Calculated properties

- Cs$_{2}$LuScTe$_{4}$ (R-3m, no. 166), 2 + 2 superlattice: r²SCAN calculated E$_{gap}$ 1.29 eV
- AgGa3AsPSe2 (Pm), 2 + 2 superlattice: HSE calculated E$_{gap}$ 1.28 eV